Computed values

r²SCAN molecular dynamics run on (100)-oriented aluminum with 12.6 × 10¹⁴ chlorine atoms/cm² added to its bare surface, recoil ejection of AlCl from the surface, kick along the outward normal to the group fragment of 1 Al and 1 Cl as a whole with ligands that it shared with its neighbours, which has 4 Al-Al and 1 Cl-Al bonds to the surface and whose Al lies 3.74 Å below the highest atom, 1.27 nm² cell at 0 K, one trajectory after a recoil of 5.922 eV finished: kinetic energy of the fragment of 1 Al and 1 Cl along the normal (at 13.66 fs) = 5.03 eV, kinetic energy of the fragment of 1 Al and 1 Cl along the normal (at 27.33 fs) = 3.91 eV, kinetic energy of the fragment of 1 Al and 1 Cl along the normal (at 40.22 fs) = 3.27 eV, kinetic energy of the fragment of 1 Al and 1 Cl along the normal (at 59.1 fs) = 2.71 eV, kinetic energy of the fragment of 1 Al and 1 Cl along the normal (at 74.43 fs) = 2.43 eV, kinetic energy of the fragment of 1 Al and 1 Cl along the normal (at 94.52 fs) = 2.15 eV